Calculated properties

TiAlN2 (#115) | GGA-PBEsol | formation energy -1.3 eV per atom
TaTi2Al6 (#21) | WC | density of states within about 0.2 eV of the Fermi level 1.087 states/eV per atom
CoNi4Si10 (I4/mmm), +2% biaxial strain in the (001) plane | GGA-PBE | volume 13 Å³ per atom
HfO2 (#152) | DFT-LDA | density 4.894 g/cm³ | mean distance to the nearest neighbour 1.924 Å | lattice constant a 6.084 Å | lattice constant c 6.683 Å | mean distance from the Hf site to its 4 nearest neighbours 1.925 Å [experimental value: HfO2 (phase not stated): density 10.2 g/cm³]
K2CaSiO4 (#121) | r²SCAN+rVV10 | calculated band gap 3.9 eV
Fe2WMoO8 (#3) | GGA-PBE | formation energy -1.7 eV per atom
In2GaAlO6 (#187) | RPBE+D3 | mean electron effective mass 0.23 electron masses
YGa5Al2O12 (#146) | GFN1-xTB (tight binding) | lowest optical phonon at the zone centre (negative if imaginary) 73.78 cm⁻¹